First-principles data

| Compound | Symmetry | Case | Functional | Remark | Result |
|---|---|---|---|---|---|
| Co₂HfSi₂ | I4/mmm | sodium on the hafnium site, 1 in 5 | r²SCAN | - | unit-cell edge length a 3.723 Å; cell length c 9.542 Å; mean dopant–neighbour distance over the 16 closest atoms 2.962 Å; change in average atomic volume 1.188 % |
| Sn2Ge3Se2Te3 | R3m | - | HSE06 | - | formation energy -0.17 eV atom⁻¹ |
| Ge₄Si₃ | Imm2 | arsenic on the silicon site (site 2 of 6), 16.7% As | vdW-DF-cx | - | computed ε(lowest unoccupied) − ε(highest occupied) 0.000 eV |
| Sc₂GaTe(010) surface | Cmcm | 11.0 Å film | MS0 | doubtful: it includes the strain energy of another functional's geometry | surface energy γ 0.17 J/m2 |
| Ti₂Co | - | (001) thin film, about 10 Å thick ({100} on the underlying cubic axes), with Zr for the outermost Ti | PBEsol+DMFT | - | maximum PM-phase persistent d-shell moment 0.510 Bohr magnetons; largest instantaneous d-electron local moment 1.650 Bohr magnetons; quasiparticle mass enhancement 1.351 |
| BaAg₄Zn₄(101) surface | I4/m | 8.1 Å film | PET-MAD-S 1.6 (machine-learned potential) | doubtful: the cell, or its vacuum, may be too small for this result | surface energy γ 0.82 J/m2 |
| La₂MnRh₄Ge₃ | P4̄m2 | neutral interstitial carbon, 30-atom cell, from the pure elements | HSE06 | not the ground state; doubtful: it includes the strain energy of another functional's geometry | formation energy 2.43 eV |
| yavapaiite-type BaHfP₂O₈ | - | germanium on the phosphorus site, 1 in 6 | r2SCAN+D3(BJ) | - | total spin moment per cell 1 Bohr magnetons; maximum local spin moment 0.752 Bohr magnetons |